DFT results

| Crystal | Symmetry | Case | Theory | Remark | Result |
|---|---|---|---|---|---|
| A15 V3Ge | Pm-3n | +1.5% uniaxial strain along [110], other dimensions held | DFT-HSE06 | doubtful: the cells may differ in a second way, such as a distortion that only some of them made, so their differences needn't come from the stated change | average DOS within approximately ±0.2 eV of the Fermi level 0.859 states/eV per atom; elastic strain energy 1.531 meV per atom; uniaxial stress (+ tensile, − compressive) 3.974 GPa |
| BaCuTiH6 | F-43m | -0.5% uniaxial strain along [111] | PET-OMat-S (machine-learned potential) | - | cell volume per atom 12.7 Å3/atom |
| FeCo3Ni3 | No. 176 | (0001)-plane biaxial strain: -2.4% | DFT-HSE06 | - | total magnetic moment per atom 1.47 μB/atom |
| TaCoPd6 | No. 187 | - | DFT-PBEsol | - | formation energy per atom -0.23 eV/atom |